Calculated properties

Within rSCAN, rhombohedral AlIn2GaO6 in No. 146 is found to have a calculated lowest direct band-gap energy E_dir of 3.005 eV.

Within GGA-PBE, orthorhombic PbTiO3 (lead titanate) in No. 38 (on the lattice of PbZrO3) is found to have a mean nearest-neighbour (NN) spacing of 1.977 Å and an average distance from the Ti site to its 6 nearest neighbors of 2.136 Å.

rhombohedral Fe5Mn3Pt2 in No. 166 was studied in GGA-PBE, where its formation energy from the elements equals 0.07 eV atom⁻¹.

PTaC2 in R3m was studied in PBE+D3(BJ), where its mean atomic volume equals 11.5 Å3/atom.

Within MACE-MPA-0 (machine-learned potential), orthorhombic Fe7Co in No. 71 is found to have a mean atomic volume of 11.8 Å3/atom.

Within r²SCAN, rhombohedral Co3PtSi4 in No. 146 (+2.4% shear strain between [0001] and [1-100]) is found to have a D(E) averaged from about 0.2 eV below to about 0.2 eV above E_F of 0.415 states/eV per atom.

Ba3SrTi2O8 in Amm2 was studied in GGA-PBEsol (remark: doubtful), where its CBM effective mass equals 0.62 m_e.

cubic Lu3InN in No. 221 (on the lattice of Pr3InN) was studied in TPSS, where its D(E) averaged from about 0.2 eV below to about 0.2 eV above E_F equals 0.436 states/eV per atom.

Within MACE-MPA-0 (machine-learned potential), trigonal AuAlTe2 in No. 156 (-2.4% biaxial strain in the (0001) plane) is found to have an energy relative to the unstrained structure of 6.558 meV atom⁻¹ and a half-trace of the in-plane stress tensor (compression negative) of -1.412 GPa.

Within GGA-PBE, tetragonal TaWC2 in No. 123 (+2.4% biaxial strain in the (001) plane, other dimensions held) (remark: doubtful) is found to have an energy relative to the unstrained structure of 32.05 meV atom⁻¹.

Within MS2, cubic K2GaBO4 in No. 216 is found to have a calculated lowest direct band-gap energy E_dir of 3.980 eV.

Within LDA, tetragonal MgZnTe2 in No. 115 is found to have a calculated lowest direct band-gap energy E_dir of 1.418 eV.

Within GGA-PBE, tetragonal InGaAl2Sb4 in No. 115 is found to have an elastic tensor component C33 of 69.21 GPa and an elastic tensor component C44 of 32.61 GPa.

hexagonal ZrNbN2 in No. 187 (+1% biaxial strain in the (0001) plane) was studied in GGA-PBEsol, where its mean atomic volume equals 11.2 Å3/atom.

Within r2SCAN+D3(BJ)-ATM, In3AsSb2 in Imm2 (+2.25% biaxial strain in the (001) plane) is found to have a mean atomic volume of 33.1 Å3/atom.

Within HSE06@PBE, Ga4Al2SbPAs4 in C2 (+2% biaxial strain in the (001) plane) is found to have a calculated lowest direct band-gap energy E_dir of 1.108 eV.